formula & space group & system & functional & calculated smallest direct gap [eV] & expt. \\
\hline
2H-tungsten ditelluride & - & - & HSE06@PBE & 1.438 & - \\
Ge$_3$N$_8$Si$_3$ & R3 & - & HSE06@PBE & 4.691 & - \\
LaO$_6$Sc$_2$Y & P$\bar{3}$m1 & [11$\bar{2}$0]–[0001] shear strain: +1.8% & GGA-PBEsol & 3.255 & - \\
corundum-type indium(III) sulfide & - & biaxially strained by -1.5% in the (11$\bar{2}$0) plane & GLLB-SC & 1.996 & unstrained In2S3 (β, I41/amd): smallest direct gap = 2.0 eV (300 K, optical) \\
Se$_3$TeW$_2$ & P3m1 & - & r²SCAN+rVV10 & 1.273 & - \\
PtS & P42/mmc & - & HSE & 1.810 & optical gap = 0.8 eV (300 K, direct) \\
zirconium nitride chloride & - & 2D sheet, -2.4% in-plane biaxial strain & GGA-PBEsol & 2.026 & - \\
BeTe$_4$Zn$_3$ & Cm & under uniaxial strain of +3% in the [001] direction & PBE0@PBE & 2.976 & - \\
Cd$_3$MgTe$_4$ & Cm & biaxially strained by -1.2% in the (010) plane & HSE06@PBE & 1.894 & - \\
Cd2SSe & P63mc & - & GGA-PBE & 0.626 & - \\
BaZnAsF & P4/nmm & -1.6% uniaxial strain along [100] & GGA-PBEsol & 0.221 & - \\
O$_4$SnTe & Cmmm & pressurized to 10 GPa & DFT-LDA & 1.899 & - \\